r2SCAN + one-dimensional multiphonon theory with HSE06 coupling run on β-Si3N4, Si_i center, spin-polarized, total moment 1 μB at charge state -1 and 0 μB at charge state -2 (remark: other routes probably dominate; depends on where the coupling is taken; such values missed their lab check badly, and real capture can be far faster) finished: σn (direct multiphonon, 300 K, q = -1) = 6.1e-20 cm²